* K2Mn3(AsO4)3 (C2/c): r2SCAN+U net magnetic moment 0.45 μB/atom
* triclinic SrMo$_6$Se$_4$S$_4$ (P1): r2SCAN elastic constant (C44) 26.3 GPa, elastic constant (C55) 28.6 GPa, elastic constant (C66) 29.3 GPa, elastic constant (C14) -10.0 GPa, elastic constant (C15) -7.2 GPa, elastic constant (C16) 9.7 GPa
* YPS (P4/nmm): r2SCAN colour CIELAB (L*) 72, colour CIELAB (a*) 3, colour CIELAB (b*) 28, colour CIELAB (C*) 28
* rhombohedral Ba$_2$Pd$_6$SiP (R$\bar{3}$m): r2SCAN nearest neighbours (Pd–P) 2.38 Å, nearest neighbours (Pd–Si) 2.44 Å, nearest neighbours (Ba–Pd) 3.29 Å